DFT results

r2SCAN predicts that LaRuSn2 (Cmcm) has a B0 of 92 GPa.
r2SCAN predicts that the (133) surface of PaZrCo (Fddd) (no spin) has a specific surface energy of 1.72 J/m².
r2SCAN gives Zr3Mn8Al (P3m1) a volumetric mass density of 6.47 g/cm^3, an energy relative to the most stable decomposition products of 41 meV per atom, a cohesive energy per atom of 4.03 eV per atom and a D(EF) of 0.66 per eV per atom.
r2SCAN gives cubic inverse perovskite Ba3SbN a formation energy of -1.03 eV per atom.
RPBE gives NdTiGe(001) (P4/nmm) a hydrogen adsorption energy calculated with the RPBE functional of -0.24 eV.
PBEsol predicts that Hf2ZrNi4Si4 (Immm) has a shear elastic modulus of 120 GPa and an E-modulus of 297 GPa.
HSE06 gives MgZn2S3 (Cmc21) a calculated energy band gap of 3.88 eV.
r²SCAN+rVV10, against HSE06's band edges predicts that H(i) in Ag2CdSiTe2Se2 (C2) has a depth ΔE of the deepest defect level from the closer of Ec and Ev of 0.66 eV, a depth of the donor charge transition level from the CBM of 0.66 eV, an acceptor transition level relative to the valence band maximum of 0.67 eV and an E_f(H_i⁺, EF = E_VBM) of 0.96 eV.
r²SCANh gives Cu2CdO4 (I4_1/a) a calculated smallest direct gap of 1.43 eV, a volumetric mass density of 6.82 g/cm^3 and an energy relative to the most stable decomposition products of 2 meV per atom.
the study of a defect in HSE06 (with r²SCAN+rVV10's lattice and size correction) predicts that Nb on Bi's site in tetradymite (Bi14Te13S8) (R-3) has a deepest defect energy level above the VBM or below the CBM, whichever is closer (DFT-HSE06) of 0.23 eV.
r²SCAN, against HSE06's band edges predicts that vanadium replacing indium in Cu2In2SeS3 (C2) has a depth of the donor charge transition level from the CBM of 0.96 eV and a depth ΔE of the deepest defect level from the closer of Ec and Ev of 0.13 eV.
r2SCAN gives LuAl3C3 (P6_3/mmc) a net magnetization of 0.00 μB/atom.
r2SCAN predicts that Ta6AlSb (Pm-3) has a formation energy of -0.16 eV per atom.
r²SCAN+rVV10 predicts that Sm2Cd3Sn3 (Pmmm) has a V/N of 24.3 Å^3/atom.
r2SCAN predicts that chromium aluminum carbide MAX phase has a volumetric mass density of 5.27 g/cm^3, a cohesive energy per atom of 4.68 eV per atom and a D(EF) of 0.435 per eV per atom. As measured, it has a density of 5.23 g/cm³ (theoretical (full) density).
HSE06 gives Mg4As2S (I-42d) a calculated energy band gap of 1.80 eV.
r²SCAN+U gives LiMn4O8 (P2_12_12_1) a formation energy of -1.94 eV per atom.
r2SCAN gives rock salt rubidium bromide a net magnetization of 0.00 μB/atom.
r²SCAN+rVV10 predicts that Hg2CdS3 (Cmc2_1) has a volumetric mass density of 6.64 g/cm^3, an energy relative to the most stable decomposition products of 32 meV per atom and a cohesive energy per atom of 2.40 eV per atom.
r²SCAN+rVV10 predicts that Sb2TeS5(10-1) (P2_1/m) has a specific surface energy of 0.20 J/m².
r2SCAN predicts that Pd6Hg2B (Fm-3m) has a shear elastic modulus of 39 GPa and an E-modulus of 108 GPa.
r2SCAN gives Sr6CdHf(BO3)6 (R-3) a shear elastic modulus of 42 GPa and an E-modulus of 108 GPa.
r2SCAN predicts that neutral V(La) in NaLaFeH6 (F-43m) (La-rich) has a formation energy E_f of 6.71 eV.
r2SCAN predicts that LaAg4In3(SeO4)8(10-1) (C2/m) has a specific surface energy of 0.34 J/m².